DFT results

* cadmium beryllium telluride (Cd3BeTe4) (R3m, no. 160): DFT (r2SCAN) hole mass (harmonic mean over directions) 0.254 m_e
* Al4GeS10Zr (Amm2, no. 38), -0.5% isotropic strain within the (100) plane: DFT (r2SCAN) hole mass (harmonic mean over directions) 0.570 m_e, energy relative to the unstrained cell 0.486 meV/atom, mean in-plane stress, positive in tension -0.679 GPa
* Bi4P2Se3 (P-3m1, no. 164): DFT-LDA hole mass (harmonic mean over directions) 0.294 m_e
* Sc4SSe3Te2 (R3m): r2SCAN+rVV10 hole mass (harmonic mean over directions) 0.468 m_e